DFT results

compound	space group	case	theory	remark	result
monoclinic InGaZnO₄ (indium gallium zinc oxide)	P2/m, monoclinic	complex formed by a lithium-on-zinc substitution and a silicon-on-gallium substitution (LiZn–SiGa), Ga and Zn ordered in rows, charge +1, spin 1/2, about C1 symmetry, nucleus: O with 2 Ga at 1.86 to 2.08 Å and 2 Zn at 2.04 to 2.05 Å, 2.68 Å from the atom with the most spin	r2SCAN on HSE06 geometries	-	¹⁷O NQCC -2.60 MHz; site spin magnetisation (Voronoi-cell integration) 0.048 electrons
cubic Al₃Sc (scandium trialuminide)	Pm3̄m, cubic	ruthenium on a scandium site at an antiphase domain boundary lying on (111), displacement vector 1/2[11̄0]	r2SCAN (VASP)	-	V_rel (far from the fault) -8.1 Å3
α-Al2O3	R-3c	C on O's site next to N on O's site, charge +2, spin 1/2, about C1 symmetry, nucleus: C with 1 N at 1.41 Å, 1 O at 1.49 Å and 3 Al at 2.14 to 2.26 Å, part of the defect and with the most spin	HSE06	-	A_iso(¹³C) 89.6 MHz; axial component b of the carbon-13 hyperfine tensor (A∥ = a + 2b) 60.7 MHz; site spin magnetisation (Voronoi-cell integration) 0.543 electrons; PAW-sphere s spin population of the atom 0.023 electrons; PAW-sphere p spin population of the atom 0.308 electrons
Ca-Hf co-doped wurtzite Al₀.₆₇Sc₀.₃₃N with 2.08% Ca and 2.08% Hf on the cation sites	-	no applied stress, one quasirandom Al₃₀Sc₁₆HfCaN₄₈ supercell, single-domain homogeneous reversal by way of the h-BN-type structure	r2SCAN+rVV10	not checked against measurements	barrier height for polarization switching 76.3 meV per formula unit; energy difference between the reversed and initial states at fixed dopant positions 7.6 meV per formula unit; switched charge density along c divided by two (P_s) 106.6 μC cm⁻²
Pca2_1 ZrO₂ (111) slab in vacuum (10 cation layers)	-	polar c axis, bare surfaces	r2SCAN+rVV10	not checked against measurements; includes the effect of the field from its faces' net charge	half the slab's total excess 2D stress along the 7.17 Å lattice vector (tensile positive) 1.65 N/m; excess stress per surface transverse to the 7.17 Å cell edge (positive values tensile) 2.28 N/m; abs. excess shear stress (per face, along the 7.17 Å cell axis) 0.54 N/m
copper–tungsten neutral-atom pair in isolation	-	lowest electronic state found, relative to the separated-atom limit	scalar-relativistic PBE0	not checked against measurements; lacks spin-orbit coupling, which matters here	interatomic potential energy U(r) at r = 1.6 Å 7.789 eV; interatomic potential energy U(r) at r = 1.8 Å 2.062 eV; interatomic potential energy U(r) at r = 2 Å -0.418 eV; interatomic potential energy U(r) at r = 2.2 Å -1.407 eV
diamond-cubic germanium	-	substitutional ruthenium (RuGe), at the measured lattice, charge 0, atom: Ge with 1 Ru at 2.37 Å and 3 Ge at 2.46 to 2.47 Å, 2.4 Å from the defect	HSE06 ΔSCF on r2SCAN geometries	such values missed their lab check; one k-point can split like atoms by about 0.3 eV	ΔBE(Ge 2p) vs. defect-free bulk -0.29 eV
clean (100) surface of NiO	-	reaction Ni* + WCl6(g) → [1 W in Ni's place, with 4 Cl adsorbed]* + NiCl2(g) at a top Ni atom (originally bonded to 5 O), 1.38 nm² surface cell	ωB97M-V//r2SCAN+rVV10	not checked against measurements; another spin state is close in energy	ΔE of the conversion reaction -2.61 eV
amorphous In-Ga-Zn-O (In:Ga:Zn = 2:3:1)	-	O atom (bonded to 1 In, 1 Ga and 2 Zn at 1.88 to 2.33 Å), undefected host, quenched structure no. 2	r2SCAN	such values missed their lab check; a learned potential made the glass	¹⁷O QCC (C_Q) 2.48 MHz; asymmetry η_Q of the quadrupole coupling tensor 0.78
amorphous In-Zn oxide (In:Zn = 5:1)	-	O atom (bonded to 3 In at 2.03 to 2.09 Å), defect-free, quenched sample 1	LAK on r2SCAN geometries	such values missed their lab check; a learned potential made the glass	¹⁷O QCC (C_Q) 4.78 MHz
monoclinic HfO2	P21/c	interstitial Li, net spin 1 μB at charge 0 and 0 μB at charge -1	HSE06	one charge is never the lowest (negative U); such barriers missed their lab check, and real ones can be far lower	ΔE_b for electron capture, q = 0 (classical, from potential energy curves along the configuration coordinate) 0.07 eV; Marcus barrier height for electron trapping at the defect with charge 0 0.07 eV
Pca2₁ HfO₂ with Ba on 3.12% and Nb on 6.25% of the cation sites	-	mechanically free, single Hf₂₉Nb₂BaO₆₄ SQS, monodomain, long axis as 1, polarization as 3, sign of P taken from the fluorite reference	r2SCAN	not checked against measurements	piezoelectric coefficient d33 -1.7 pm/V; piezoelectric coefficient d31 -5.8 pm/V; piezoelectric coefficient d32 -1.6 pm/V; piezoelectric coefficient d15 -3.3 pm/V; piezoelectric coefficient d24 8.7 pm/V; clamped-film piezoelectric coefficient d33,f along c -3.78 pm/V
amorphous-phase Si₄O₅N₂	-	one HCl molecule	PBE0-D3(BJ) on r2SCAN+rVV10 geometries	not checked against measurements; a learned potential made the glass; for the intact gas, which may also react with the glass	solution energy E_sol at the lowest-energy site (gas-phase reference, negative = bound, median over 5 simulation cells) -0.27 eV
cubic C (carbon)	Fd3̄m, cubic	substitutional nickel (NiC), μ_tot(q = 0) = 2 μB, μ_tot(q = -1) = 3 μB	DD-r2SCAN	the spin is unsure	total mass-weighted distortion ΔQ (0/-1) 0.81 amu^½ Å; largest single-atom relaxation between charge states 0 and -1 0.08 Å
amorphous oxide of In and Ga in the atomic ratio 1:1	-	Ga atom (neighbours O at 1.83, 1.86 and 1.89 Å; H at 1.58 Å; nearest metal Ga at 2.90 Å; 1.58 Å from the defect) at an O vacancy holding two H (charge +2; as one H on metal and a hydroxyl; the missing O was bonded to 1 In and 2 Ga; nearest metals Ga at 1.6 Å, In at 2.1 Å, Ga at 2.7 Å, Ga at 3.0 Å and In at 3.2 Å)	r2SCAN	not checked against measurements; a learned potential made the glass; without the cell's charged background, about 0.2 eV higher per unit of positive charge; with the core hole its sign may differ	initial-state ΔBE(Ga 1s) vs. the Ga mean in the defect-free film 0.35 eV; initial-state Ga 1s core-level shift (CLS) from the same atom's binding energy in the pristine structure 0.63 eV
clean (110) facet of Mo	-	reaction Mo(NMe2)4 → C8H23MoN4* + H* (by C-H scission; Mo(NMe2)4 = tetrakis(dimethylamido)molybdenum), 1.12 nm² supercell, gas pressure 10 Pa	transition-state theory on rev-vdW-DF2//r2SCAN+rVV10	this method missed its lab check on sticking probabilities; other bonds change too; with estimated vibrations	log10 of the backward rate constant (s⁻¹) at 250 °C -3.3; log10 of the reaction probability per surface collision at 250 °C 0.0